DFT results

rhombohedral Ba₄BiO₆ [R3̄c], (101̄0) biaxial strain, ε = -1.2% by HSE => atomic volume 18.8 Å^3/atom
paramontroseite VO2 [Pnma], -2.4% biaxial strain in the (010) plane, other dimensions held by r²SCAN => ⟨d_NN⟩ 1.829 Å, shortest center-to-vertex distance in the O coordination polyhedron 1.811 Å, maximum distance from O to its first-shell neighbors 2.071 Å
tetragonal Ta₂NbGa₂ [P4/mbm] by PET-OMat-S (machine-learned potential) => elastic constant C44 129.3 GPa, Poisson's ratio (Hill) 0.258, longitudinal acoustic velocity (polycrystalline average) 5.174 km s⁻¹, transverse elastic wave velocity in the polycrystal 2.955 km s⁻¹, Debye temperature Θ_D from the average sound velocity 381.3 K
rhombohedral InSiP [R3m] by r²SCAN => bulk modulus B_0 74 GPa
Li4SnSiS6 [P1], +1.5% uniaxial strain along [100] by r²SCAN => median optical transition energy E_med 7.040 eV, E_strained − E_unstrained 0.623 meV/atom, stress along the uniaxial loading direction (positive for tension) 0.751 GPa
Li2MgCl2Br2 [Cmmm] by GGA-PBEsol => theoretical smallest direct gap 4.935 eV
36H-SiC [P3m1], -1.5% biaxial strain in the (0001) plane by MEAM (force field) => E_strained − E_unstrained 8.406 meV/atom, average in-plane stress (σ_xx + σ_yy)/2 (tensile > 0) -8.741 GPa
CuH3NBr [P21] by GGA-PBEsol (remark: doubtful) => directionally averaged hole effective mass (harmonic mean) 1.806 m_e
La8Pd2Se2S3O [C2/m], at 1.5 GPa by r²SCAN => length of lattice vector a 14.46 Å, lattice parameter b 8.166 Å, cell length c 8.355 Å, theoretical density 6.510 g/cc, ⟨d_NN⟩ 2.852 Å, shortest center-to-vertex distance in the Se coordination polyhedron 2.984 Å
hexagonal Pd₃C [P6₃22] by vdW-DF2 => theoretical electronic band gap 0.00 eV
trigonal magnesium hexafluorotitanate [P3̄1c], +3% strain applied along the [0001] axis by HSE => atomic volume 12.8 Å^3/atom
Sr2TeSeS2 [Pm] by r2SCAN+D3(BJ) => atomic volume 28.1 Å^3/atom
tetragonal RuRh₂In₃ [P4/mmm] by r²SCAN => density of states N(E) averaged over approximately E_F ± 0.2 eV 0.327 states/eV per atom
monoclinic MgCd₃Zn₂Se₆ [Cm], (001) biaxial strain, ε = -1.5% by AK13 => directionally averaged hole effective mass (harmonic mean) 0.589 m_e
Ba2PbMnO6 [P-3m1], spins 120° spiral by GGA-PBEsol => ⟨d_NN⟩ 2.100 Å
rhombohedral MnAl₂GeO₆ [R3], at the lattice parameters of MnAl₂SnO₆ by HSE => VRH shear modulus G 90.40 GPa, Young's modulus E in the Hill approximation 229.8 GPa, elastic constant C11 328.4 GPa, elastic constant C12 130.2 GPa, elastic constant C13 69.21 GPa, elastic constant C33 317.4 GPa